DFT results

formula & symmetry & method & result \\
\hline
Ce2Pt6Al & P-3m1, #164 & r2SCAN & highest magnetic moment on any atom 0.70 Bohr magnetons; saturation magnetisation μ_0M_s 0.00 T; absolute spin polarisation at the Fermi level 0.00 %; E(lowest non-FM order) − E(FM) -10 meV per magnetic atom \\
Li3Ni5O10 & P1, #1 & r2SCAN+U & highest magnetic moment on any atom 1.65 Bohr magnetons; saturation magnetisation μ_0M_s 0.00 T; E(lowest non-FM order) − E(FM) -2 meV per magnetic atom \\